Computed values

Crystal & Space group & Method & Formation energy [eV per atom] \\
\hline
MgInSnBi & P4mm & r2SCAN+rVV10 & -0.02 \\
tetragonal Au2CdAt4 & No. 121 & r2SCAN+rVV10 & -0.07 \\